[r2SCAN] Pt2Ac in Fd-3m: photon-energy span of the hyperbolic band = 0.00 eV, CIE 1976 a,b chroma = 15, CIELAB lightness = 78, colour coordinate a* = 14, CIE b* = 4, lowest plasma energy ħω_p over all polarisations = 2.85 eV
[r2SCAN] AlAsO4 in Cmmm: Eb (lowest exciton, electronic + ionic screening) = 0.0574 eV, lowest-exciton radius r_exc including lattice polarization = 10.3 Å, phonon-screening-induced relative reduction in Eb of the lowest exciton = 78 %, energy below which phonons contribute 90% of the ionic screening = 113 meV